DFT results

At the DFT-r2SCAN level, the In2Ti2O7 (110) surface (space group C2/m, monoclinic) (O termination above O and In) shows a filled surface states above valence top of 0.38 eV and a tensile surface stress averaged over directions of 2.4 N/m.
At the DFT-r2SCAN level, the gadolinium pyrosilicate (210) surface (space group Pnma, orthorhombic) (O termination above O) shows a filled surface states above valence top of 0.62 eV, an empty surface states below conduction bottom of 0.51 eV and a tensile surface stress averaged over directions of 0.2 N/m.
According to r2SCAN+rVV10, the germanium diselenide (100) surface (space group Fdd2, orthorhombic) (a half-occupied layer of Ge termination above Se) has a filled surface states above valence top of 0.54 eV and a tensile surface stress averaged over directions of 0.0 N/m.
At the DFT-r2SCAN level, the (11-2) surface of CaAlTaO5 (space group C2/c) (ending in O over O and CaAlO) shows a filled surface states above valence top of 0.33 eV and a tensile surface stress averaged over directions of 1.0 N/m.
At the r2SCAN+rVV10 level, the (001) surface of Sr2Ca2As2O (space group I4/mmm) (ending in Sr over As) shows a filled surface states above valence top of 0.14 eV and a tensile surface stress averaged over directions of 0.9 N/m.
At the DFT-r2SCAN level, the MgPdF6 (10-11) surface (space group R-3, rhombohedral) (a half-occupied layer of Mg termination above F) shows a filled surface states above valence top of 1.10 eV and a tensile surface stress averaged over directions of -1.1 N/m.
According to DFT-r2SCAN, the MgSi16O32 (001) surface (space group P2/m, monoclinic) (2 O termination above Si2O, Si2O and 2 O) has a filled surface states above valence top of 0.81 eV, an empty surface states below conduction bottom of 0.24 eV and a tensile surface stress averaged over directions of -1.2 N/m.
At the DFT-r2SCAN level, the Sr3Ti2O5F4 (100) surface (space group I4/mmm, tetragonal) (Sr3Ti2O5F4 termination above Sr3Ti2O5F4) shows a filled surface states above valence top of 0.20 eV and a tensile surface stress averaged over directions of 0.7 N/m.
At the r2SCAN+U level, the FeP3O11 (11-1) surface (space group C2/c, monoclinic) (O termination above a half-occupied layer of O, O, P, a half-occupied layer of O, O, O and P) shows a filled surface states above valence top of 0.98 eV, an empty surface states below conduction bottom of 0.11 eV and a tensile surface stress averaged over directions of 0.3 N/m.
According to DFT-r2SCAN, the gadolinium titanate (111) surface (space group C2/m, monoclinic) (O termination above GdO) has a filled surface states above valence top of 0.17 eV and a tensile surface stress averaged over directions of 0.1 N/m.
According to r2SCAN+U, the (0001) surface of mikasaite (ferric sulfate) (Fe termination above 3 O) has a filled surface states above valence top of 0.19 eV, an empty surface states below conduction bottom of 0.61 eV and a tensile surface stress averaged over directions of -0.6 N/m.
According to DFT-r2SCAN, the (110) surface of Sc2MoO6 (space group P42/mnm) (ending in O over 2 O) has a filled surface states above valence top of 0.34 eV, an empty surface states below conduction bottom of 0.22 eV and a tensile surface stress averaged over directions of 0.3 N/m.
At the r2SCAN+rVV10 level, the RbHgSbSe3 (001) surface (space group P2_1/c, monoclinic) (Sb termination above Se) shows a filled surface states above valence top of 0.17 eV and a tensile surface stress averaged over directions of 0.0 N/m.
According to r2SCAN+U, the (110) surface of CaNiSi2O6 (space group C2/c) (ending in O (out of SiO2) over SiO (out of SiO2) and O) has a filled surface states above valence top of 0.61 eV, an empty surface states below conduction bottom of 1.20 eV and a tensile surface stress averaged over directions of 2.2 N/m.
According to DFT-r2SCAN, the Rb3Er(PO4)2 (10-10) surface (space group P-3m1, trigonal) (Rb (out of RbPO) termination above O, PO (out of RbPO) and 2 O) has a filled surface states above valence top of 0.66 eV and a tensile surface stress averaged over directions of 0.9 N/m.
At the r2SCAN+rVV10 level, the orthorhombic lead chloride (101) surface (Cl termination above Pb) shows a filled surface states above valence top of 0.19 eV, an empty surface states below conduction bottom of 0.51 eV and a tensile surface stress averaged over directions of 0.4 N/m.
At the DFT-r2SCAN level, the Ba2LaSbO6 (10-11) surface (space group R-3, rhombohedral) (a half-occupied layer of La termination above O) shows a filled surface states above valence top of 0.15 eV, an empty surface states below conduction bottom of 2.54 eV and a tensile surface stress averaged over directions of 0.9 N/m.
According to r2SCAN+rVV10, the Cs2PdBi2 (130) surface (space group Cmcm, orthorhombic) (Cs termination above a half-occupied layer of Bi and Cs) has a filled surface states above valence top of 0.11 eV and a tensile surface stress averaged over directions of 0.2 N/m.
At the DFT-r2SCAN level, the (010) surface of Ag2RhF5 (space group Cmcm) (ending in 2 F over 2 Ag) shows a filled surface states above valence top of 0.28 eV and a tensile surface stress averaged over directions of -0.3 N/m.
According to r2SCAN+rVV10, the (10-1) surface of BiSb3S6 (space group P21/m) (ending in S over Sb and S) has a filled surface states above valence top of 0.34 eV and a tensile surface stress averaged over directions of 0.2 N/m.
According to DFT-r2SCAN, the (100) surface of BeO (space group P42/mnm) (ending in BeO over BeO) has a filled surface states above valence top of 0.25 eV and a tensile surface stress averaged over directions of -0.8 N/m.
At the DFT-r2SCAN level, the La2MgRuO6 (0001) surface (space group R-3, rhombohedral) (a half-occupied layer of Mg termination above LaO3) shows a filled surface states above valence top of 0.10 eV and a tensile surface stress averaged over directions of 0.6 N/m.
At the DFT-r2SCAN level, the scheelite-type gadolinium vanadate (110) surface (a half-occupied layer of O termination above a half-occupied layer of O and GdV) shows a filled surface states above valence top of 0.46 eV and a tensile surface stress averaged over directions of 1.2 N/m.
At the DFT-r2SCAN level, the β-lithium gallate (010) surface (LiGaO2 termination above LiGaO2) shows a filled surface states above valence top of 0.60 eV and a tensile surface stress averaged over directions of -0.6 N/m.